Calculations on the aqueous cleavage of the B-O bond of [B(OH)F2-OSiH3]⁻ (a cluster model of borosilicate glass) by F⁻ (3 further explicit waters, etchant at 1 mol/L, dissociative path) with ωB97M-V/SMD//B3LYP-D4 (remark: this method missed its lab check; continuum solvation is poor at so high a charge) yield an electronic energy of the reactant complex relative to the separated reactants of -40.0 kJ/mol, an electronic energy of the intermediate relative to the separated reactants (with the bond broken and nothing in its place) of 67.7 kJ/mol and an electronic energy of the product complex relative to the separated reactants of -23.5 kJ/mol.